RuPdNi2Si2 [P4mm]
functional: MACE-MPA-0 (machine-learned potential)
shear modulus (VRH average): 69.35 GPa
Young's modulus (Voigt–Reuss–Hill average): 185.7 GPa
elastic stiffness constant C11: 228.6 GPa
elastic stiffness constant C12: 190.5 GPa
elastic stiffness constant C13: 141.2 GPa
elastic stiffness constant C33: 327.0 GPa

PbMg2ZnSe4 [Pm]
functional: PET-MAD-S 1.6 (machine-learned potential)
shear modulus (VRH average): 13.99 GPa
Young's modulus (Voigt–Reuss–Hill average): 37.50 GPa
VRH Poisson's ratio: 0.340
longitudinal sound velocity v_l (polycrystalline): 3.449 km s⁻¹
transverse elastic wave velocity in the polycrystal: 1.698 km s⁻¹
elastic-constant Debye temperature T_D: 188.7 K

Sn8CSi [I-4]
functional: DFT (PBEsol)
shear modulus (VRH average): 29.62 GPa
Young's modulus (Voigt–Reuss–Hill average): 75.17 GPa
elastic stiffness constant C11: 86.92 GPa
elastic stiffness constant C12: 32.69 GPa
elastic stiffness constant C13: 41.13 GPa
elastic stiffness constant C33: 84.23 GPa

Zn5S4Te [R3m]
functional: PET-MAD-S 1.6 (machine-learned potential)
shear modulus (VRH average): 31.82 GPa
Young's modulus (Voigt–Reuss–Hill average): 82.49 GPa
elastic stiffness constant C11: 111.7 GPa
elastic stiffness constant C12: 49.72 GPa
elastic stiffness constant C13: 38.55 GPa
elastic stiffness constant C33: 130.8 GPa

CaScS2 [P4/mmm]
functional: PET-MAD-S 1.6 (machine-learned potential)
shear modulus (VRH average): 48.35 GPa
Young's modulus (Voigt–Reuss–Hill average): 119.7 GPa
elastic stiffness constant C11: 134.1 GPa
elastic stiffness constant C12: 72.37 GPa
elastic stiffness constant C13: 24.39 GPa
elastic stiffness constant C33: 175.9 GPa

SrScAgTe3 [Cmcm]
functional: DFT (PBEsol)
shear modulus (VRH average): 20.16 GPa
Young's modulus (Voigt–Reuss–Hill average): 52.46 GPa
VRH Poisson's ratio: 0.301
longitudinal sound velocity v_l (polycrystalline): 3.382 km s⁻¹
transverse elastic wave velocity in the polycrystal: 1.804 km s⁻¹

ZnTlAlSe2STe [P1]
functional: PET-OMat-S (machine-learned potential)
shear modulus (VRH average): 18.57 GPa
Young's modulus (Voigt–Reuss–Hill average): 46.32 GPa
highest zone-center phonon frequency of the computed cell: 391.7 cm^-1
alloy formation enthalpy from the P1 parent compounds ZnTlAlSe3Te and ZnTlAlS3Te: -0.734 meV atom⁻¹
VRH Poisson's ratio: 0.247
longitudinal sound velocity v_l (polycrystalline): 3.246 km s⁻¹

ZrNi2Cu [I-4m2]
functional: SevenNet-l3i5 (machine-learned potential)
shear modulus (VRH average): 44.77 GPa
Young's modulus (Voigt–Reuss–Hill average): 123.2 GPa
elastic stiffness constant C11: 194.8 GPa
elastic stiffness constant C12: 145.6 GPa
elastic stiffness constant C13: 144.7 GPa
elastic stiffness constant C33: 234.3 GPa

Ti8Mo2NiPd [I4/mmm]
functional: EAM (force field)
remark: doubtful: the cell is unstable against strain in DFT
shear modulus (VRH average): 47.77 GPa
Young's modulus (Voigt–Reuss–Hill average): 128.5 GPa
elastic stiffness constant C11: 233.7 GPa
elastic stiffness constant C12: 64.84 GPa
elastic stiffness constant C13: 125.5 GPa
elastic stiffness constant C33: 150.4 GPa

Nb6NiAu [Pm-3]
functional: SevenNet-l3i5 (machine-learned potential)
shear modulus (VRH average): 46.99 GPa
Young's modulus (Voigt–Reuss–Hill average): 130.2 GPa
elastic stiffness constant C11: 291.9 GPa
elastic stiffness constant C12: 139.0 GPa
elastic stiffness constant C44: 33.55 GPa
VRH Poisson's ratio: 0.386

CsRb4Cl5 [Immm]
functional: PET-OMAD-S (machine-learned potential)
shear modulus (VRH average): 7.89 GPa
Young's modulus (Voigt–Reuss–Hill average): 20.24 GPa
highest zone-center phonon frequency of the computed cell: 149.4 cm^-1
VRH Poisson's ratio: 0.283
longitudinal sound velocity v_l (polycrystalline): 2.952 km s⁻¹
transverse elastic wave velocity in the polycrystal: 1.625 km s⁻¹

BaFeSO [P2_1/m]
functional: PET-OMat-S (machine-learned potential)
shear modulus (VRH average): 29.99 GPa
Young's modulus (Voigt–Reuss–Hill average): 74.31 GPa
highest zone-center phonon frequency of the computed cell: 600.5 cm^-1
VRH Poisson's ratio: 0.239
longitudinal sound velocity v_l (polycrystalline): 4.280 km s⁻¹
transverse elastic wave velocity in the polycrystal: 2.507 km s⁻¹

HfTaAsP [P6_3mc]
functional: PET-OMat-S (machine-learned potential)
shear modulus (VRH average): 75.29 GPa
Young's modulus (Voigt–Reuss–Hill average): 193.9 GPa
elastic stiffness constant C11: 218.7 GPa
elastic stiffness constant C12: 103.8 GPa
elastic stiffness constant C13: 126.5 GPa
elastic stiffness constant C33: 223.0 GPa

Mg2Cu6C [Fm-3m]
functional: DFT (PBEsol)
shear modulus (VRH average): 34.67 GPa
Young's modulus (Voigt–Reuss–Hill average): 95.32 GPa
elastic stiffness constant C11: 159.6 GPa
elastic stiffness constant C12: 110.3 GPa
elastic stiffness constant C44: 43.59 GPa
VRH Poisson's ratio: 0.375

Ba2AlTaO6 [P4/mmm]
functional: SevenNet-0 (machine-learned potential)
shear modulus (VRH average): 96.47 GPa
Young's modulus (Voigt–Reuss–Hill average): 238.0 GPa
VRH Poisson's ratio: 0.234
longitudinal sound velocity v_l (polycrystalline): 6.182 km s⁻¹
transverse elastic wave velocity in the polycrystal: 3.644 km s⁻¹
elastic-constant Debye temperature T_D: 508.4 K

TaNb5N6 [P-6]
functional: PET-OMat-S (machine-learned potential)
shear modulus (VRH average): 160.7 GPa
Young's modulus (Voigt–Reuss–Hill average): 407.9 GPa
highest zone-center phonon frequency of the computed cell: 658.9 cm^-1
alloy formation enthalpy from the P-62m parent compounds TaN and NbN: -5.076 meV atom⁻¹
VRH Poisson's ratio: 0.270
longitudinal sound velocity v_l (polycrystalline): 7.684 km s⁻¹